Computed values

At the HSE06 level, the (100) SrFeRhAs₂ surface in I4̄m2 (7.9-Å-thick slab) shows a DOS within ~0.2 eV of EF of 0.305 states/eV per atom, an electron spin polarization in an energy window around EF of 48.05 % and a maximum spin magnetic moment on a single atom of 3.041 Bohr magnetons.
At the r²SCAN level, an Al-on-Zn substitution (AlZn) in Mg₅Zn₃ in P6₃/mcm (sublattice concentration 1/12) shows a DOS within ~0.4 eV of EF of 0.339 states/eV per atom.
At the PBEsol level, neutral F at an interstitial site (Fᵢ) in HgZn₃Te₄ in Pmm2 (supercell size: 32 atoms, reference: pure elements) shows a formation energy of -1.90 eV.
At the r2SCAN+SOC level, Hg₈S₆TeSe in Cm (remark: doubtful: it includes the strain energy of another functional's geometry) shows a mixing energy relative to Hg₄S₃Te and Hg₄S₃Se in the Pm structure of 0.573 meV per atom.
According to HSE03, the (112̄0) Mg₂RhSi surface in P6₃/mmc (10.4-Å-thick slab) has a DOS within ~0.2 eV of EF of 0.318 states/eV per atom.
According to WC, La₅AuSn₂ in Pbam has a DOS within ~0.4 eV of EF of 1.049 states/eV per atom.
At the PBEsol level, a Ti-on-Nb substitution (TiNb) in NbS in P3̄m1 (sublattice concentration 1/18) shows a DOS within ~0.4 eV of EF of 0.608 states/eV per atom.
According to PBEsol, a neutral As antisite on the Mg site (AsMg) in Mg₂Ir₅B₂As in P4/mbm (40-site supercell) has a DOS within ~0.4 eV of EF of 0.287 states/eV per atom.
At the r²SCAN level, a Sb-on-Nb substitution (SbNb) in cubic Laves phase NbCr₂ (sublattice concentration 1/8) shows a DOS within ~0.4 eV of EF of 0.907 states/eV per atom.
According to r²SCAN, Bi substituting for Sn (site 1 of 3) in Sn3Ge5 in Pmm2 (1 in 12) has a lattice parameter along the a axis of 4.294 Å, a lattice constant b of 8.522 Å, a c of 6.056 Å, a doped-site bond distance d_avg, averaged over the 4 nearest neighbours of 2.763 Å and a relative change in mean atomic volume of 1.567 %.
At the HSE06 level, an Al-on-As substitution (AlAs) in Pd₇ZnAs₂Te₂ in I4/mmm (sublattice concentration 1/4) shows a DOS within ~0.4 eV of EF of 0.354 states/eV per atom.
According to BEEF-vdW, a neutral Te vacancy (VTe) in TiTe in P4/nmm (Ti-rich limit, 32-atom supercell) (remark: doubtful: it includes the strain energy of another functional's geometry) has a formation energy of 1.03 eV.
At the SCAN+rVV10 level, a neutral V interstitial in V2Te3 in R-3c (30-atom cell, Te-rich) (remark: doubtful: it includes the strain energy of another functional's geometry) shows a formation energy of -0.16 eV.
According to r2SCAN+SOC, a Si-on-Ge substitution (SiGe) in wurtzstannite Cu₂HgGeS₄ (sublattice concentration 1/4) has a substitutional energy of -0.92 eV.
At the r²SCAN level, an As-on-S substitution (AsS) (site 4 of 7) in Cd₄Zn₃S₇ in Imm2 (sublattice concentration 1/14) shows a substitutional energy of 2.54 eV.
At the PET-OMAD-S (machine-learned potential) level, an Au-on-Al substitution (AuAl) in Co₂AlSi₂ in P3̄m1 (sublattice concentration 1/6) shows a substitutional energy of 2.07 eV.
According to r2SCAN+D3(BJ), a S-on-Se substitution (SSe) (next to 2 Mo and 1 Ta) in TaMoSe₄ in Pmma (sublattice concentration 1/16) has a DOS within ~0.4 eV of EF of 0.508 states/eV per atom.
According to r²SCAN, a neutral Se vacancy (VSe) (site 1 of 2) in SnSSe in R3m (24-site supercell) has an average outward relaxation of the first-neighbor shell around the defect of 0.052 Å and a greatest distance moved by any host atom of 0.519 Å.
According to HISS, the (101̄0) TaNiGa surface in P6̄2m (10.9-Å-thick slab) has a DOS within ~0.2 eV of EF of 0.602 states/eV per atom.
According to r²SCAN, Pd substituting for Pt (next to 6 Al and 3 Zr) in ZrPtAl in P-62c (1 in 12) has a DOS within ~0.4 eV of EF of 0.416 states/eV per atom.
At the HSE06 level, a neutral S vacancy (VS) (site 6 of 6) in MgCd₄HgS₆ in Cm (36-site supercell) shows a theoretical widest gap in the density of states around EF of 2.171 eV and a theoretical energy of the lowest unoccupied state relative to the highest occupied state of 2.171 eV.
According to r²SCAN, InGa₅Sb₆ in R3 has a lattice parameter along the a axis of 7.567 Å and a c of 21.62 Å.
At the HISS level, a Sn-on-As substitution (SnAs) in ZrNi₅As in P4/mmm (sublattice concentration 1/4) shows a DOS within ~0.4 eV of EF of 0.255 states/eV per atom.
According to BEEF-vdW, a neutral Mg vacancy (VMg) (site 3 of 3) in Sr₂Mg₄SnGe₃ in P4̄m2 (supercell size: 30 atoms, reference: pure elements) (remark: doubtful: it includes the strain energy of another functional's geometry) has a formation energy of 0.25 eV.
According to HSE06, ZrCuSn in P6̄m2 (remark: doubtful: it includes the strain energy of another functional's geometry) has a formation energy of -0.42 eV per atom.
At the r2SCAN+SOC level, a Ba-on-Ca substitution (BaCa) in orthorhombic CaTiO₃ (sublattice concentration 1/8) shows a theoretical widest gap in the density of states around EF of 2.729 eV and a theoretical energy of the lowest unoccupied state relative to the highest occupied state of 2.729 eV. When undoped CaTiO3 (orthorhombic, Pnma) is measured, the band gap is 3.6 eV.
According to r²SCAN, InTiF₅ in Imm2 has a theoretical electronic band gap of 1.49 eV.
According to r2SCAN+D3(BJ), the (101̄0) HgZnO₂ surface in R3̄m (5.5-Å-thick slab) has a surface energy per unit area of 0.83 J m⁻².
At the HSE06 level, neutral Cu at an interstitial site (Cuᵢ) in Rb₂CdCl₂Br₂ in I4/mmm (35-site supercell) (remark: doubtful) shows a net spin magnetic moment per cell of 1 Bohr magnetons.
At the TASK level, the (101̄0) Ca₃PdAl₃Ge₂ surface in P6̄2m (18.0-Å-thick slab) shows a DOS within ~0.2 eV of EF of 0.451 states/eV per atom.
According to r²SCAN, CrCo4 in C2/m (remark: doubtful) has a lattice parameter along the a axis of 7.965 Å, a lattice constant b of 3.521 Å and a c of 5.632 Å.
According to HSE06, HfTiSiGeO₈ in Imm2 has a theoretical electronic band gap of 3.50 eV.